Relaxed structures from a DFT study of Ca on Al's site at the threading edge (a-type) dislocation in AlN (P63mc)

They can include metastable forms and reference structures, such as a clean host or a free molecule. Learned potentials proposed many of the starting structures, and made any amorphous part.

The defect in the perfect supercell (Al335CaN336, charge -1), relaxed in r2SCAN:
672
Lattice="17.088 -18.8346 0 20.1949 18.8346 0 0 0 9.9566" pbc="T T T"
N 15.534 -14.338 1.879
N 18.642 -14.338 1.879
N 21.757 -14.345 1.876
N 10.867 -11.656 1.882
N 23.309 -11.654 1.883
N 13.969 -11.646 1.883
N 17.088 -11.648 1.875
N 20.207 -11.645 1.884
N 9.317 -8.967 1.884
N 12.422 -8.961 1.884
N 15.532 -8.961 1.882
N 18.644 -8.961 1.882
N 21.755 -8.96 1.884
N 24.859 -8.965 1.885
N 7.767 -6.28 1.884
N 10.872 -6.274 1.884
N 13.98 -6.274 1.884
N 17.088 -6.273 1.884
N 20.197 -6.273 1.885
N 23.304 -6.273 1.885
N 26.409 -6.277 1.885
N 29.514 -6.281 1.885
N 6.217 -3.592 1.882
N 9.322 -3.587 1.884
N 12.429 -3.585 1.885
N 15.535 -3.585 1.885
N 18.642 -3.585 1.886
N 21.748 -3.585 1.886
N 24.855 -3.586 1.885
N 27.959 -3.589 1.884
N 31.065 -3.593 1.882
N 1.562 -0.903 1.879
N 4.669 -0.902 1.875
N 7.774 -0.897 1.882
N 10.879 -0.896 1.884
N 13.984 -0.896 1.886
N 17.089 -0.896 1.886
N 20.194 -0.896 1.886
N 23.3 -0.896 1.886
N 26.404 -0.896 1.885
N 29.508 -0.898 1.882
N 32.613 -0.902 1.875
N 35.72 -0.904 1.879
N 3.117 1.789 1.879
N 6.231 1.798 1.883
N 9.331 1.796 1.884
N 12.433 1.795 1.885
N 15.537 1.794 1.886
N 18.641 1.794 1.887
N 21.746 1.794 1.886
N 24.849 1.794 1.885
N 27.951 1.795 1.884
N 31.051 1.797 1.884
N 34.165 1.789 1.879
N 7.775 4.488 1.883
N 10.879 4.486 1.885
N 13.984 4.484 1.886
N 17.089 4.483 1.886
N 20.194 4.483 1.886
N 23.299 4.484 1.886
N 26.403 4.485 1.885
N 29.508 4.487 1.882
N 32.614 4.489 1.876
N 9.325 7.177 1.884
N 12.43 7.174 1.885
N 15.535 7.172 1.886
N 18.641 7.172 1.886
N 21.747 7.172 1.885
N 24.852 7.173 1.885
N 27.958 7.175 1.884
N 10.876 9.866 1.885
N 13.98 9.861 1.885
N 17.087 9.86 1.885
N 20.194 9.86 1.885
N 23.301 9.86 1.884
N 26.408 9.862 1.884
N 15.531 12.546 1.884
N 18.64 12.547 1.883
N 21.748 12.548 1.882
N 24.858 12.547 1.884
N 17.082 15.23 1.883
N 20.194 15.237 1.876
N 23.306 15.23 1.883
N 17.088 -17.041 2.152
Al 13.984 -15.249 2.453
Al 17.088 -15.238 2.518
Al 20.192 -15.248 2.453
Al 12.425 -12.556 2.47
Al 21.751 -12.555 2.47
Al 15.532 -12.548 2.462
Al 18.644 -12.548 2.463
Al 10.873 -9.864 2.472
Al 13.978 -9.859 2.473
Al 17.088 -9.863 2.469
Al 20.198 -9.859 2.473
Al 23.304 -9.864 2.473
Al 26.41 -9.865 2.474
Al 9.32 -7.174 2.473
Al 12.426 -7.171 2.474
Al 15.534 -7.172 2.473
Al 18.642 -7.172 2.473
Al 21.75 -7.171 2.474
Al 24.856 -7.173 2.474
Al 27.962 -7.175 2.474
Al 4.664 -4.491 2.473
Al 7.768 -4.485 2.472
Al 10.874 -4.482 2.474
Al 13.981 -4.483 2.474
Al 17.088 -4.483 2.474
Al 20.195 -4.482 2.475
Al 23.302 -4.482 2.475
Al 26.408 -4.484 2.474
Al 29.514 -4.486 2.473
Al 3.112 -1.8 2.462
Al 6.215 -1.794 2.469
Al 9.322 -1.793 2.473
Al 12.429 -1.793 2.474
Al 15.535 -1.793 2.475
Al 18.642 -1.793 2.476
Al 21.748 -1.793 2.476
Al 24.854 -1.793 2.475
Al 27.96 -1.794 2.473
Al 31.067 -1.795 2.469
Al 34.17 -1.8 2.462
Al 1.561 0.892 2.518
Al 4.668 0.896 2.462
Al 7.774 0.897 2.473
Al 10.878 0.897 2.474
Al 13.983 0.897 2.475
Al 17.089 0.897 2.476
Al 20.194 0.897 2.476
Al 23.299 0.897 2.476
Al 26.404 0.897 2.475
Al 29.508 0.897 2.473
Al 32.615 0.895 2.463
Al 35.722 0.892 2.518
Al 6.216 3.59 2.47
Al 9.323 3.589 2.473
Al 12.429 3.588 2.475
Al 15.535 3.587 2.476
Al 18.641 3.587 2.476
Al 21.747 3.587 2.476
Al 24.853 3.588 2.475
Al 27.96 3.588 2.473
Al 31.067 3.589 2.47
Al 7.769 6.28 2.473
Al 10.875 6.278 2.474
Al 13.982 6.277 2.475
Al 17.088 6.277 2.475
Al 20.194 6.277 2.475
Al 23.301 6.277 2.475
Al 26.407 6.278 2.474
Al 29.514 6.279 2.472
Al 12.427 8.967 2.475
Al 15.534 8.967 2.475
Al 18.641 8.967 2.475
Al 21.748 8.967 2.474
Al 24.855 8.967 2.474
Al 27.962 8.968 2.474
Al 13.979 11.656 2.474
Al 17.087 11.656 2.473
Al 20.194 11.657 2.473
Al 23.302 11.657 2.473
Al 26.41 11.656 2.474
Al 15.531 14.344 2.473
Al 18.642 14.347 2.47
Al 21.747 14.347 2.47
Al 20.195 17.044 2.453
N 13.973 -15.242 4.353
N 17.088 -15.211 4.42
N 20.203 -15.242 4.353
N 12.422 -12.552 4.369
N 21.754 -12.551 4.37
N 15.529 -12.537 4.361
N 18.647 -12.537 4.361
N 10.872 -9.863 4.372
N 13.977 -9.854 4.371
N 17.088 -9.857 4.37
N 20.199 -9.854 4.371
N 23.305 -9.861 4.373
N 26.41 -9.865 4.374
N 9.321 -7.175 4.373
N 12.426 -7.169 4.373
N 15.534 -7.169 4.373
N 18.642 -7.168 4.373
N 21.75 -7.168 4.374
N 24.856 -7.173 4.374
N 27.961 -7.176 4.374
N 4.667 -4.494 4.371
N 7.771 -4.486 4.372
N 10.876 -4.482 4.373
N 13.982 -4.481 4.374
N 17.089 -4.481 4.374
N 20.195 -4.481 4.375
N 23.302 -4.481 4.375
N 26.406 -4.484 4.374
N 29.511 -4.488 4.373
N 3.12 -1.808 4.361
N 6.221 -1.797 4.37
N 9.326 -1.794 4.372
N 12.431 -1.793 4.374
N 15.536 -1.792 4.375
N 18.642 -1.792 4.375
N 21.747 -1.792 4.375
N 24.852 -1.793 4.375
N 27.957 -1.795 4.373
N 31.061 -1.798 4.37
N 34.162 -1.808 4.361
N 1.584 0.879 4.42
N 4.679 0.893 4.361
N 7.779 0.896 4.371
N 10.881 0.897 4.374
N 13.985 0.897 4.375
N 17.089 0.897 4.376
N 20.194 0.897 4.376
N 23.298 0.897 4.375
N 26.402 0.896 4.374
N 29.503 0.895 4.371
N 32.603 0.892 4.361
N 35.698 0.879 4.42
N 6.221 3.591 4.369
N 9.326 3.589 4.373
N 12.431 3.588 4.375
N 15.536 3.587 4.375
N 18.641 3.587 4.376
N 21.746 3.587 4.375
N 24.852 3.587 4.374
N 27.957 3.588 4.373
N 31.062 3.59 4.369
N 7.772 6.281 4.372
N 10.877 6.278 4.374
N 13.982 6.277 4.375
N 17.088 6.276 4.375
N 20.194 6.276 4.375
N 23.3 6.277 4.375
N 26.406 6.278 4.374
N 29.512 6.28 4.372
N 12.427 8.967 4.374
N 15.534 8.966 4.375
N 18.641 8.965 4.374
N 21.748 8.965 4.374
N 24.854 8.966 4.374
N 27.961 8.968 4.373
N 13.977 11.654 4.373
N 17.086 11.654 4.373
N 20.194 11.654 4.372
N 23.302 11.654 4.372
N 26.411 11.655 4.373
N 15.527 14.34 4.371
N 18.64 14.342 4.369
N 21.749 14.343 4.369
N 20.194 17.031 4.352
Al 17.088 -17.04 4.944
Al 15.519 -14.334 4.956
Al 18.657 -14.334 4.955
Al 21.749 -14.349 4.957
Al 10.873 -11.659 4.961
Al 13.978 -11.653 4.957
Al 17.088 -11.657 4.958
Al 20.198 -11.652 4.957
Al 23.303 -11.658 4.961
Al 9.32 -8.968 4.962
Al 12.425 -8.965 4.961
Al 15.534 -8.966 4.96
Al 18.642 -8.966 4.961
Al 21.751 -8.964 4.962
Al 24.856 -8.967 4.963
Al 7.767 -6.279 4.962
Al 10.873 -6.276 4.963
Al 13.981 -6.276 4.963
Al 17.088 -6.276 4.963
Al 20.195 -6.276 4.963
Al 23.303 -6.276 4.963
Al 26.409 -6.277 4.963
Al 29.515 -6.279 4.963
Al 6.215 -3.589 4.96
Al 9.321 -3.587 4.962
Al 12.428 -3.586 4.963
Al 15.535 -3.587 4.964
Al 18.641 -3.586 4.964
Al 21.748 -3.586 4.964
Al 24.855 -3.586 4.964
Al 27.961 -3.588 4.963
Al 31.068 -3.589 4.961
Al 1.559 -0.918 4.955
Al 4.661 -0.897 4.957
Al 7.769 -0.897 4.96
Al 10.875 -0.896 4.963
Al 13.982 -0.896 4.964
Al 17.088 -0.896 4.965
Al 20.195 -0.896 4.965
Al 23.301 -0.896 4.965
Al 26.407 -0.896 4.963
Al 29.514 -0.897 4.961
Al 32.621 -0.898 4.958
Al 35.723 -0.918 4.955
Al 3.128 1.8 4.955
Al 6.221 1.794 4.957
Al 9.325 1.794 4.962
Al 12.43 1.794 4.964
Al 15.536 1.794 4.965
Al 18.641 1.794 4.965
Al 21.747 1.794 4.965
Al 24.852 1.794 4.964
Al 27.957 1.794 4.962
Al 31.062 1.793 4.957
Al 34.155 1.8 4.956
Al 7.769 4.485 4.961
Al 10.876 4.485 4.963
Al 13.982 4.484 4.965
Al 17.088 4.484 4.965
Al 20.194 4.484 4.965
Al 23.3 4.484 4.964
Al 26.407 4.484 4.963
Al 29.514 4.485 4.961
Al 32.622 4.485 4.957
Al 9.322 7.176 4.963
Al 12.428 7.174 4.964
Al 15.535 7.174 4.965
Al 18.641 7.174 4.964
Al 21.748 7.174 4.964
Al 24.854 7.174 4.964
Al 27.961 7.174 4.962
Al 10.874 9.866 4.964
Al 13.98 9.863 4.964
Al 17.088 9.864 4.963
Al 20.195 9.864 4.963
Al 23.301 9.864 4.963
Al 26.409 9.864 4.963
Al 15.533 12.552 4.962
Al 18.641 12.554 4.961
Al 21.748 12.554 4.961
Al 24.857 12.552 4.961
Al 17.084 15.241 4.957
Al 20.195 15.246 4.957
Al 23.305 15.241 4.957
N 15.5 -14.324 6.835
N 18.676 -14.324 6.835
N 1.558 -0.94 6.835
N 35.724 -0.94 6.835
N 3.147 1.811 6.835
N 34.136 1.81 6.835
N 17.088 -17.041 6.903
N 21.761 -14.342 6.858
N 10.867 -11.654 6.86
N 17.088 -11.652 6.859
N 23.309 -11.653 6.86
N 13.97 -11.644 6.854
N 20.206 -11.643 6.855
N 9.317 -8.967 6.862
N 12.421 -8.96 6.86
N 15.533 -8.961 6.86
N 18.644 -8.961 6.86
N 21.755 -8.959 6.861
N 24.859 -8.965 6.863
N 7.767 -6.28 6.862
N 10.872 -6.274 6.862
N 13.98 -6.274 6.862
N 17.088 -6.273 6.862
N 20.197 -6.273 6.863
N 23.305 -6.273 6.863
N 26.409 -6.277 6.863
N 29.514 -6.281 6.863
N 6.217 -3.591 6.86
N 9.323 -3.587 6.862
N 12.429 -3.585 6.863
N 15.535 -3.585 6.864
N 18.642 -3.585 6.864
N 21.748 -3.585 6.864
N 24.855 -3.586 6.863
N 27.959 -3.589 6.862
N 31.064 -3.593 6.86
N 4.665 -0.9 6.859
N 7.773 -0.897 6.86
N 10.878 -0.896 6.862
N 13.984 -0.896 6.864
N 17.089 -0.896 6.864
N 20.194 -0.896 6.864
N 23.3 -0.896 6.864
N 26.404 -0.897 6.863
N 29.509 -0.898 6.86
N 32.617 -0.9 6.859
N 6.232 1.796 6.854
N 9.332 1.796 6.861
N 12.434 1.795 6.863
N 15.537 1.794 6.864
N 18.641 1.794 6.865
N 21.746 1.794 6.864
N 24.849 1.794 6.863
N 27.951 1.795 6.861
N 31.05 1.795 6.855
N 7.776 4.488 6.86
N 10.88 4.486 6.863
N 13.984 4.484 6.864
N 17.089 4.483 6.864
N 20.194 4.483 6.864
N 23.299 4.484 6.864
N 26.403 4.485 6.863
N 29.507 4.487 6.86
N 32.61 4.492 6.858
N 9.325 7.177 6.862
N 12.43 7.174 6.863
N 15.535 7.172 6.864
N 18.641 7.172 6.864
N 21.747 7.172 6.864
N 24.852 7.173 6.863
N 27.958 7.175 6.862
N 10.876 9.866 6.863
N 13.98 9.861 6.863
N 17.087 9.86 6.863
N 20.194 9.86 6.862
N 23.301 9.86 6.862
N 26.408 9.862 6.862
N 15.531 12.546 6.861
N 18.639 12.546 6.86
N 21.749 12.547 6.86
N 24.858 12.547 6.86
N 17.08 15.23 6.854
N 20.194 15.232 6.858
N 23.309 15.23 6.854
Al 13.977 -15.245 7.447
Al 17.088 -15.187 7.415
Al 20.199 -15.245 7.447
Al 12.425 -12.553 7.447
Al 21.751 -12.552 7.447
Al 13.977 -9.858 7.449
Al 17.088 -9.862 7.45
Al 20.199 -9.858 7.45
Al 4.664 -4.492 7.449
Al 6.216 -1.795 7.449
Al 31.066 -1.795 7.45
Al 1.606 0.867 7.413
Al 7.775 0.898 7.449
Al 29.507 0.897 7.45
Al 35.677 0.867 7.414
Al 6.218 3.588 7.447
Al 31.065 3.588 7.447
Al 29.514 6.279 7.45
Al 15.53 14.343 7.45
Al 18.639 14.346 7.447
Al 21.75 14.346 7.447
Al 20.195 17.036 7.447
Al 15.526 -12.546 7.453
Al 18.65 -12.545 7.453
Al 10.872 -9.863 7.45
Al 23.304 -9.863 7.451
Al 26.41 -9.865 7.452
Al 9.32 -7.174 7.451
Al 12.426 -7.171 7.451
Al 15.534 -7.172 7.452
Al 18.642 -7.172 7.452
Al 21.751 -7.17 7.452
Al 24.856 -7.173 7.452
Al 27.962 -7.175 7.453
Al 7.768 -4.485 7.451
Al 10.874 -4.482 7.452
Al 13.981 -4.483 7.453
Al 17.088 -4.483 7.453
Al 20.195 -4.482 7.453
Al 23.302 -4.482 7.453
Al 26.408 -4.484 7.453
Al 29.514 -4.486 7.452
Al 3.111 -1.806 7.453
Al 9.322 -1.793 7.451
Al 12.429 -1.793 7.453
Al 15.535 -1.793 7.454
Al 18.642 -1.793 7.454
Al 21.748 -1.793 7.454
Al 24.854 -1.793 7.453
Al 27.96 -1.794 7.452
Al 34.171 -1.806 7.453
Al 4.673 0.899 7.453
Al 10.879 0.897 7.452
Al 13.983 0.897 7.453
Al 17.089 0.897 7.454
Al 20.194 0.897 7.454
Al 23.299 0.897 7.454
Al 26.404 0.897 7.452
Al 32.609 0.899 7.453
Al 9.324 3.588 7.451
Al 12.43 3.588 7.453
Al 15.535 3.587 7.454
Al 18.641 3.587 7.454
Al 21.747 3.587 7.454
Al 24.853 3.588 7.453
Al 27.959 3.588 7.451
Al 7.769 6.28 7.45
Al 10.875 6.278 7.452
Al 13.982 6.277 7.454
Al 17.088 6.277 7.454
Al 20.194 6.277 7.454
Al 23.301 6.277 7.453
Al 26.407 6.278 7.452
Al 12.427 8.967 7.453
Al 15.534 8.967 7.453
Al 18.641 8.967 7.452
Al 21.748 8.967 7.452
Al 24.855 8.967 7.452
Al 27.962 8.968 7.451
Al 13.979 11.655 7.452
Al 17.087 11.656 7.451
Al 20.195 11.656 7.45
Al 23.302 11.656 7.451
Al 26.41 11.656 7.451
N 17.088 -14.936 9.24
N 1.823 0.741 9.238
N 35.46 0.741 9.239
N 12.417 -12.547 9.348
N 15.5 -12.485 9.348
N 18.677 -12.484 9.348
N 21.76 -12.546 9.348
N 13.968 -9.838 9.348
N 17.088 -9.843 9.348
N 20.209 -9.838 9.349
N 4.676 -4.51 9.348
N 3.151 -1.86 9.348
N 34.131 -1.86 9.348
N 6.232 -1.804 9.347
N 31.05 -1.805 9.348
N 4.74 0.892 9.348
N 7.798 0.896 9.349
N 29.485 0.895 9.349
N 32.543 0.891 9.348
N 6.228 3.594 9.348
N 31.055 3.592 9.348
N 29.508 6.281 9.35
N 15.517 14.324 9.349
N 18.639 14.335 9.348
N 21.75 14.335 9.348
N 13.976 -15.244 9.351
N 20.2 -15.244 9.351
N 10.87 -9.861 9.351
N 23.307 -9.859 9.351
N 26.411 -9.864 9.352
N 9.321 -7.175 9.351
N 12.424 -7.164 9.351
N 15.534 -7.164 9.351
N 18.643 -7.164 9.351
N 21.753 -7.163 9.351
N 24.856 -7.172 9.352
N 27.96 -7.177 9.352
N 7.774 -4.489 9.35
N 10.876 -4.481 9.351
N 13.982 -4.479 9.352
N 17.089 -4.479 9.352
N 20.196 -4.479 9.353
N 23.302 -4.48 9.353
N 26.406 -4.485 9.352
N 29.508 -4.491 9.351
N 9.33 -1.795 9.351
N 12.432 -1.792 9.352
N 15.537 -1.792 9.353
N 18.642 -1.791 9.353
N 21.747 -1.792 9.353
N 24.851 -1.793 9.353
N 27.952 -1.797 9.351
N 10.887 0.897 9.351
N 13.986 0.897 9.353
N 17.089 0.897 9.354
N 20.193 0.897 9.354
N 23.296 0.897 9.353
N 26.396 0.896 9.352
N 9.329 3.59 9.351
N 12.432 3.588 9.353
N 15.536 3.587 9.354
N 18.641 3.587 9.354
N 21.746 3.587 9.354
N 24.85 3.587 9.353
N 27.953 3.589 9.351
N 7.775 6.283 9.35
N 10.878 6.279 9.352
N 13.982 6.277 9.353
N 17.088 6.276 9.353
N 20.194 6.275 9.353
N 23.299 6.276 9.353
N 26.405 6.278 9.352
N 12.427 8.965 9.352
N 15.533 8.964 9.353
N 18.641 8.963 9.352
N 21.747 8.964 9.352
N 24.854 8.965 9.352
N 27.961 8.967 9.351
N 13.974 11.649 9.351
N 20.194 11.649 9.35
N 17.085 11.65 9.351
N 23.303 11.651 9.351
N 26.414 11.65 9.351
N 20.195 17.035 9.351
Ca 17.088 -17.041 9.867
Al 15.529 -14.286 9.922
Al 18.647 -14.286 9.922
Al 21.751 -14.348 9.933
Al 10.868 -11.657 9.939
Al 23.308 -11.656 9.939
Al 13.96 -11.63 9.94
Al 17.088 -11.646 9.928
Al 20.216 -11.63 9.941
Al 9.318 -8.968 9.941
Al 12.419 -8.957 9.94
Al 15.532 -8.962 9.938
Al 18.644 -8.962 9.938
Al 21.757 -8.956 9.941
Al 24.858 -8.966 9.941
Al 7.768 -6.28 9.94
Al 10.871 -6.274 9.941
Al 13.98 -6.274 9.941
Al 17.088 -6.275 9.941
Al 20.196 -6.274 9.941
Al 23.305 -6.273 9.942
Al 26.409 -6.277 9.942
Al 29.514 -6.281 9.941
Al 6.217 -3.593 9.938
Al 9.322 -3.587 9.94
Al 12.428 -3.586 9.941
Al 15.535 -3.586 9.942
Al 18.642 -3.586 9.942
Al 21.749 -3.585 9.943
Al 24.855 -3.586 9.942
Al 27.96 -3.588 9.941
Al 31.065 -3.593 9.938
Al 1.605 -0.933 9.921
Al 4.671 -0.903 9.928
Al 7.774 -0.897 9.938
Al 10.878 -0.896 9.941
Al 13.983 -0.896 9.942
Al 17.089 -0.896 9.943
Al 20.194 -0.896 9.943
Al 23.3 -0.896 9.943
Al 26.405 -0.896 9.941
Al 29.508 -0.898 9.938
Al 32.611 -0.904 9.928
Al 35.677 -0.934 9.921
Al 3.165 1.767 9.921
Al 6.249 1.798 9.941
Al 9.335 1.796 9.941
Al 12.434 1.794 9.942
Al 15.537 1.794 9.943
Al 18.641 1.794 9.944
Al 21.746 1.794 9.943
Al 24.849 1.794 9.942
Al 27.948 1.795 9.941
Al 31.033 1.798 9.941
Al 34.118 1.767 9.922
Al 7.773 4.489 9.939
Al 10.878 4.486 9.942
Al 13.983 4.484 9.943
Al 17.088 4.484 9.943
Al 20.194 4.484 9.943
Al 23.3 4.484 9.943
Al 26.405 4.485 9.941
Al 29.51 4.488 9.939
Al 32.62 4.486 9.933
Al 9.324 7.177 9.941
Al 12.428 7.174 9.942
Al 15.535 7.173 9.943
Al 18.641 7.173 9.943
Al 21.747 7.173 9.942
Al 24.854 7.174 9.942
Al 27.959 7.175 9.941
Al 10.875 9.865 9.942
Al 13.979 9.86 9.942
Al 17.088 9.861 9.942
Al 20.194 9.861 9.941
Al 23.301 9.862 9.941
Al 26.409 9.861 9.941
Al 15.528 12.543 9.941
Al 18.642 12.549 9.939
Al 21.747 12.549 9.939
Al 24.86 12.543 9.94
Al 17.073 15.214 9.941
Al 20.195 15.243 9.933
Al 23.316 15.214 9.94
